LAK on r²SCAN geometries run on amorphous InGaZnO4, O atom (neighbours Ga at 1.82 Å (which has 3 O), Ga at 1.96 Å (5 O), In at 2.14 Å (6 O); 3.2 Å from the defect) at an O vacancy (charge +1; the missing O was bonded to 2 In and 1 Ga; nearest metals Ga at 1.9 Å, In at 2.1 Å, In at 3.0 Å, Ga at 3.7 Å and Ga at 3.7 Å) (remark: not checked against measurements; a learned potential made the glass; it may ionize in a larger cell; this form is never the stable one in HSE06) finished: oxygen-17 isotropic hyperfine coupling (HFC) = -39.7 MHz, ¹⁷O hyperfine tensor eigenvalue closest to zero = -32.1 MHz, ¹⁷O HFC tensor principal value of intermediate magnitude = -32.6 MHz, largest-magnitude principal value of the ¹⁷O hyperfine tensor = -54.4 MHz
harmonic transition-state theory on r²SCAN+rVV10//rev-vdW-DF2 run on elementary step O3* → O2* + O* on O-covered Rh(111) with 9.9 preadsorbed O atoms per nm², 1.01 nm² cell (remark: the same calculation in rev-vdW-DF2 missed its lab check on clean surfaces' barriers; the layer rearranges into a higher form than its reference, and a lower one may exist; the saddle has no imaginary mode on a rigid slab; the search may have missed a lower arrangement of the layer; the slab's lower magnetic state isn't used) finished: log10 of the backward rate constant in site⁻¹ s⁻¹ at 300 °C and unit coverages = -3.7
RPBE//r²SCAN+rVV10 run on OH-covered bixbyite In2O3(111), bridging OH site density 3.4 per nm², reaction O-H* + O-GaMe2* → (O)2GaMe* + CH4 (later ligand exchange; following O-H* + GaMe3 → O-GaMe2* + CH4; the grafted Ga is bonded to one O and one OH of the surface), 1.78 nm² cell (remark: not checked against measurements) finished: overall reaction energy to separated products, best site found = 0.09 eV
r²SCAN with HSE06 band edges + a polaron self-interaction correction run on HfZrO4 (space group P-1), Na on Hf's site, an ordered alloy (remark: a charge may not be stable; the host's gap may be too narrow; the carriers probably lie mostly on the host's atoms) finished: double acceptor level (2-/-) above Ev = 1.44 eV, double acceptor level (2-/-) below Ec = 3.94 eV, triple acceptor level (3-/2-) above Ev = 1.53 eV, triple acceptor level (3-/2-) below Ec = 3.85 eV
ωB97M-V//ωB97X-D3(BJ) run on gaseous FeCpCl(CO)2⁻, doublet, anion of: dicarbonylchloro(cyclopentadienyl)iron finished: electronic energy of the S = 3/2 state relative to the S = 1/2 state = 0.22 eV
r²SCAN+rVV10 run on atomic O adsorbed on the clean IrO2(110) surface, coverage 0.83 per nm² (remark: this method missed its lab check; the thin slab distorts) finished: adsorption energy, defined as E(adsorbate/surface) − E(surface) − E(free adsorbate) = -4.16 eV, energy of adsorption from half an isolated O2 molecule = -1.33 eV
CCSD(T)//ωB97X-D3(BJ) run on the gas-phase dissociative electron attachment e⁻ + IrF(NH2) → IrF + NH2⁻ (remark: not checked against measurements; includes a large, rough spin-orbit shift; a ground state's spin is unsure) finished: thermodynamic energy threshold E_thr at 0 K = 3.11 eV
r2SCAN run on wurtzite GaN (space group P63mc), interstitial Ga, net spin 0 μB at charge +3 and 1 μB at charge +2 (remark: from an extrapolated curve; such values missed their lab check) finished: Franck–Condon relaxation energy in charge state +2 after a vertical transition from charge state +3 = 0.72 eV, Huang–Rhys S of the final charge state +2 after a vertical transition at the geometry of charge state +3 = 23
optB88-vdW//rev-vdW-DF2 run on Cu(CH3N(CH3)CH2C(CH3)O) moiety bound to the (111) face of elemental copper (remark: the same calculation in rev-vdW-DF2 missed its lab check) finished: formation energy w.r.t. Cu(s) + CH4(g) + H2O(g) + NH3(g) + H2(g) = 4.49 eV
vdW-DF2 run on O(ads) on bare Al(111), atomic adsorption, coverage 0.91 per nm² finished: shortest O-Al bond length between adsorbate and surface = 1.87 angstrom
RPBE ΔSCF on r²SCAN+rVV10 geometries run on Ru(0001) with 1 ML of H in fcc sites, surface Ru atom (bonded to 2 H and 9 Ru; level with the adsorbate-free surface's top heavy atom; one of 3 alike) beside reacted HfCp(NMe2)3 (turned into C11H24HfN3 (with H from the slab, with no bond to the surface)), coverage 0.99 per nm² (remark: its lab check passed, but had no case like this; other products may be lower) finished: Fermi-referenced Ru 3d5/2 XPS binding energy calibrated to a single measured peak = 279.73 eV, Ru 3d5/2 binding energy shift relative to the substrate peak = -0.27 eV
r²SCAN with semicore states run on amorphous In-Zn-O with In:Zn = 5:1, O atom (bonded to 3 In at 2.08 to 2.13 Å), defect-free, quenched sample 2 (remark: such values missed their lab check; a learned potential made the glass) finished: oxygen-17 quadrupolar coupling C_Q = 4.22 MHz